Formula	Symmetry	Case	Functional	Remark	Defect formation energy [eV]
Na2Zn3Te4	P-43m, no. 215	point defect Vac_Na[0] (site 1 of 2), 36-atom cell, from the pure elements	DFT (PBEsol)	-	1.61
SiP (silicon phosphide)	-	point defect Vac_P[0] (site 2 of 3) in a sheet, 36-atom cell, Si-rich	LAK	doubtful: it includes the strain energy of another functional's geometry	2.73
Sr3SeTe2	P-6m2	neutral Se vacancy, 24-atom cell, from the pure elements	DFT-LDA	doubtful: it includes the strain energy of another functional's geometry	4.62
InGaO3	R32, no. 155	point defect Vac_O[0] (next to 2 Ga and 2 In), 40-atom cell, from the pure elements	rVV10	doubtful: it includes the strain energy of another functional's geometry	3.13
ordered Sc0.8In0.2N	R-3m, no. 166	point defect In_Sc[0] (site 2 of 2), 30-atom cell, from the pure elements	WC	doubtful: it includes the strain energy of another functional's geometry	4.98
GaAl5P2As4	Cm, no. 8	point defect As_P[0], 36-atom cell, from the pure elements	DFT (PBE)	-	0.26
BiSbSe3	R3m, no. 160	point defect Bi_Sb[0], under -0.5% of biaxial strain in the (0001) plane, 35-atom cell, from the pure elements	PBE+D3(BJ)	-	-0.34
SnBiSbTe4	C2/m, no. 12	point defect Vac_Bi[0], 42-atom cell, from the pure elements	r2SCAN+rVV10	doubtful: it includes the strain energy of another functional's geometry	2.25
ordered AlP0.8As0.2	Cm, no. 8	point defect Vac_Al[0] (next to 1 As and 3 P), 30-atom cell, from the pure elements	SCAN	doubtful: it includes the strain energy of another functional's geometry	5.13
KYOS	Pmm2	neutral K vacancy, 32-atom cell, from the pure elements	SevenNet-l3i5 (machine-learned potential)	-	2.18
Mg2Ga3AlO8	Imm2, no. 44	point defect Vac_Ga[0] (4-fold site), 28-atom cell, from the pure elements	DFT-LDA	-	10.66
α-lithium oxide	-	point defect Vac_Li[0], 48-atom cell, Li-rich	PW91	doubtful: it includes the strain energy of another functional's geometry	3.55